Simulation summary

formula; symmetry; theory; remark; result
CuPdPtSc; F-43m; r2SCAN; -; "colour CIELAB (L*) 77; colour CIELAB (a*) 5; colour CIELAB (b*) 4; colour CIELAB (C*) 6"
SrCuAl2Si; I4mm; r2SCAN; -; "field gradient Vzz (Sr) 3.28 ×10²¹ V/m²; field gradient's asymmetry (Sr) 0.00; quadrupole coupling size (Sr) 24.2 MHz; highest NQR line (Sr) 4.04 MHz; field gradient Vzz (Cu) -1.60 ×10²¹ V/m²; field gradient's asymmetry (Cu) 0.00"
FeHf2Sc; Cmcm; r2SCAN; -; "mean Bader basin volume (Sc) 12.8 Å³; mean Bader basin volume (Hf) 21.6 Å³; mean Bader basin volume (Fe) 23.1 Å³"
TaW3; P4/mmm; r2SCAN; -; "states at the Fermi level per eV per atom of its element (Ta 5d) 0.21; states at the Fermi level per eV per atom of its element (W 5d) 0.26"
Sr3SiO; Pnma; r2SCAN+rVV10; -; distance to the next valence band 0.00 eV
CeTeS; Pnma; r2SCAN+rVV10; -; "largest spin moment within a sphere 0.32 μB; mean spin splitting in the top 1 eV of filled states 0.010 eV; mean spin splitting in the bottom 1 eV of empty states 0.005 eV; best other order less best altermagnet -0.4 meV per magnetic atom"
Co2InSc2; Immm; r2SCAN; -; "electrons per atom (filled shells, Sc 3d) 1.9; band centre from the Fermi level (filled shells, Sc 3d) -1.76 eV; electrons per atom (filled shells, Co 3d) 7.9; band centre from the Fermi level (filled shells, Co 3d) -1.77 eV; electrons per atom (filled shells, In 5s) 1.3; band centre from the Fermi level (filled shells, In 5s) -6.36 eV"
BaGaGeSr; Amm2; r2SCAN; -; "plasma frequency 1.99 eV; rms Fermi velocity 3.44 ×10⁵ m/s; resistivity times mean free path 43.5 ×10⁻¹⁶ Ω m²; lowest plasma frequency 0.73 eV; highest plasma frequency 2.88 eV; resistivity times mean free path along best axis 21.2 ×10⁻¹⁶ Ω m²"
AuNi4Pd; F-43m; r2SCAN; -; volume 12 Å³/atom
AgErPb; P-62m; r2SCAN; -; "electrons per atom (filled shells, Er 5d) 2.0; band centre from the Fermi level (filled shells, Er 5d) -2.41 eV; electrons per atom (filled shells, Ag 4d) 9.8; band centre from the Fermi level (filled shells, Ag 4d) -5.27 eV; electrons per atom (filled shells, Pb 6s) 1.5; band centre from the Fermi level (filled shells, Pb 6s) -9.49 eV"
Mo8W3; C2/m; r2SCAN; -; bulk modulus 286 GPa
B4Mo3W; Amm2; r2SCAN; -; "absorption of a small sphere in water (400 to 700 nm) 16 μm²/μm³; absorption of a small sphere in water (700 to 1350 nm) 3.6 μm²/μm³"
Ru2WZn; Fm-3m; r2SCAN; metallic, and in good metals electrons carry most of the heat; "electronic thermal conductivity by Wiedemann Franz at 300 K 36 W/(m K); bulk over shear modulus 2.20; longitudinal sound speed 5.82 km/s; transverse sound speed 3.10 km/s; mean sound speed 3.46 km/s; Debye temperature 427 K; minimum lattice thermal conductivity 1.1 W/(m K)"
IrPtTaV; Pmmm; r2SCAN; -; "elastic constant (C11) 363 GPa; elastic constant (C12) 189 GPa; elastic constant (C13) 220 GPa; elastic constant (C22) 485 GPa; elastic constant (C23) 166 GPa; elastic constant (C33) 350 GPa"
CuGa3Sc4; R-3m; r2SCAN; metallic, and in good metals electrons carry most of the heat; "bulk over shear modulus 2.10; longitudinal sound speed 5.28 km/s; transverse sound speed 2.85 km/s; mean sound speed 3.18 km/s; Debye temperature 359 K; minimum lattice thermal conductivity 0.88 W/(m K)"
GaZn4; C2/m; r2SCAN; -; resistivity times mean free path along worst axis 14.7 ×10⁻¹⁶ Ω m²